Simulation summary

| crystal | symmetry | case | functional | remark | result |
|---|---|---|---|---|---|
| Mo₃Ag | #65 | neutral point defect v_Ag, 36-atom cell | HSE06 | - | density of electronic states g(E) within roughly 0.4 eV on either side of the Fermi level 0.538 states/eV per atom |
| HfZrGe₂(0 1 0) | #26 | 10.7 Å film | r²SCAN | - | mean nearest-neighbour (NN) spacing 2.660 angstrom; z_max − z_min of the slab's atomic positions 9.854 angstrom; shortest nearest-neighbor distance 2.574 angstrom |
| MgHf₂C(11-20) | #166 | 6.5 Å film | SevenNet-0 (machine-learned potential) | - | surface energy σ 1.7 J m-2 |
| thortveitite (scandium disilicate) | - | Na at the Sc position, 1 in 6 | r²SCAN+rVV10 | doubtful: it includes the strain energy of another functional's geometry | substitution energy E_sub 9.7 eV |
| Rb₂HOCl(0 1 0) | #11 | 8.8 Å film | PBEsol | - | ionization potential 4.8 eV |
| CuInSn₂ | #123 | - | vdW-DF3-opt1 | - | calculated band gap 0.0 eV |
| Rb₂NbCl₆ | #225 | neutral point defect Heᵢ, 36-atom cell, from the pure elements | PET-MAD-S 1.6 (machine-learned potential) | - | formation energy E_f 0.5 eV |
| TiIrCuAl | #216 | neutral point defect Ti_Al, 32-atom cell | HSE06 | - | density of electronic states g(E) within roughly 0.4 eV on either side of the Fermi level 0.527 states/eV per atom |
| Ga₆AlP₃As₄ | #8 | neutral point defect v_As (site 1 of 4), 42-atom cell | DD-PBE0 | doubtful | net magnetic moment of the simulation cell (spin only) 1 μ_B |
| NbRu₃Co₂Al₄ | #99 | neutral point defect v_Ru (next to 8 Al, 1 Co and 5 Ru), 40-atom cell, from the pure elements | r²SCAN+rVV10 | doubtful | formation energy E_f 1.8 eV |
| Ge₄SeTe₃ | #8 | point defect P_Se, 1 in 4 | PBEsol | - | substitution energy E_sub 0.8 eV |
| In3Al4As4Sb3 | P1 | neutral As vacancy (site 3 of 4), 42-atom cell, from the pure elements | vdW-DF3-opt1 | doubtful: it includes the strain energy of another functional's geometry | formation energy E_f 2.3 eV |